compound  symmetry  measured  method  result
Pt4AlGa3Ge4  #215  -  HSE06  density of states within about 0.4 eV of the Fermi energy 0.302 states/eV per atom; highest Γ-point phonon frequency of the simulation cell 269.6 cm-1; mixing energy relative to PtGaGe and PtAlGe in the F-43m structure -1.181 meV per atom
V  Im-3m  shear modulus 47 GPa (bcc), Young's modulus 130 GPa (293 K), C11 228 GPa (single crystal), C12 119 GPa (bcc), C44 42 GPa (single crystal)  LDA  density of states within about 0.4 eV of the Fermi energy 1.582 states/eV per atom; Hill shear modulus 27.24 GPa; VRH Young's modulus 78.34 GPa; single-crystal elastic constant C11 312.0 GPa; single-crystal elastic constant C12 158.6 GPa; single-crystal elastic constant C44 11.23 GPa